Computed values

LDA run on Nb-Ir-Ga-Bi compound Nb2Ir2GaBi (space group I-42d) finished: me* = 0.23 m0
r2SCAN run on hafnium gallium sulfide Hf4GaS8 (space group F-43m) finished: DOS near EF (about ±0.4 eV) = 0.389 states/eV per atom, Voigt–Reuss–Hill shear modulus = 26.01 GPa, Young's modulus (Voigt–Reuss–Hill average) = 66.33 GPa, elastic constant C11 = 82.58 GPa, elastic constant C12 = 32.50 GPa, elastic constant C44 = 26.67 GPa
PET-OMat-S (machine-learned potential) run on Mn-Co-Pt compound MnCo2Pt8 (space group C2/m), -3% biaxial strain in the (100) plane finished: volume per atom = 14.3 Å^3/atom
LAK run on tin zirconium titanium oxide SnZrTi2O8 (space group P422) finished: me* = 0.65 m0
LDA+U run on rubidium sodium iron bromide Rb2NaFeBr6 (space group Immm), spins parallel finished: volume per atom = 28.8 Å^3/atom
r2SCAN run on Pt-Pd-In compound Pt3Pd2In (space group Fddd), -3% biaxial strain in the (001) plane, other dimensions held finished: mean NN distance = 2.722 Å, shortest Pt–neighbor distance in the first coordination shell = 2.706 Å, first-shell Pt bond distance (max.) = 2.823 Å
N12 run on calcium copper oxide CaCuO2 (space group Cmmm) finished: E_form = -1.66 eV atom⁻¹
rev-vdW-DF2 run on Ca-Y-Li-Sn compound CaYLi2Sn2 (space group P-3m1) finished: volume per atom = 24.6 Å^3/atom
MN12-L run on rhombohedral AgBiSe2, at 6 GPa finished: calculated smallest valence-to-conduction band gap at the same k-point = 1.246 eV
PBEsol run on FeCo5Li2 (space group I4/mmm), -1.6% uniaxial strain along [100] finished: lattice constant c = 11.08 Å, theoretical density = 7.042 g/cc, mean NN distance = 2.385 Å, shortest Fe–neighbor distance in the first coordination shell = 2.374 Å, first-shell Fe bond distance (max.) = 2.394 Å, mean transverse strain ε_trans = 0.637 %
TM run on GePtO4 (space group I41md) finished: volume per atom = 10.3 Å^3/atom
LDA run on TlSbF6 (space group R-3) finished: E_form = -2.36 eV atom⁻¹
PET-OMat-S (machine-learned potential) run on Ti-Ir-Co compound TiIrCo4 (space group F-43m), +1.2% uniaxial strain along [001] finished: volume per atom = 12.3 Å^3/atom
r2SCAN run on magnesium cadmium germanide MgCdGe (space group F-43m) finished: E_form = -0.14 eV atom⁻¹
r2SCAN run on Y-Hf-Rh compound Y2Hf2Rh3 (space group R-3m) finished: volume per atom = 21.1 Å^3/atom
PBEsol run on Co-Cu compound CoCu (space group P4/nmm), at 10 GPa finished: magnetic moment per atom = 0.72 μB per atom
r2SCAN+D3(BJ) run on Hf1 S1 Te5 Zr2 (space group Cm), -1% biaxial strain in the (001) plane finished: volume per atom = 29.4 Å^3/atom
rev-vdW-DF2 run on β-PbO, at 4 GPa (remark: doubtful) finished: directionally averaged hole effective mass (harmonic mean) = 1.693 m0
HSE06 run on As2 O6 Ra1 (space group P-31m), +1.6% uniaxial strain along [1-100] finished: mean transverse strain ε_trans = -0.451 %
LDA run on VPt4S3Se7 (space group P3m1) finished: magnetic moment per atom = 0.08 μB per atom
r2SCAN run on niobium selenide NbSe (space group P4/nmm) finished: E_form = -0.65 eV atom⁻¹
PBEsol run on Ta-Ru-Ni-Pt compound Ta2Ru4NiPt (space group P4/mmm) finished: volume per atom = 14.1 Å^3/atom
PET-MAD-S 1.6 (machine-learned potential) run on Al1 Ba1 F1 Te2 (space group P4/mmm) finished: E_form = -1.79 eV atom⁻¹
PET-OMat-S (machine-learned potential) run on tin telluride Sn2Te (space group Cmcm) finished: volume per atom = 29.5 Å^3/atom